[r²SCAN] TaC (Fm-3m), free-standing 0.62 nm diameter [100] nanowire, 12 atoms per repeat, as Ta6C6: N_broken/N_bulk for bonds no longer than 2.68 Å in the ideal cut = 28 %, share of atoms with fewer nearest neighbours than in the bulk (ideal cut) = 100 %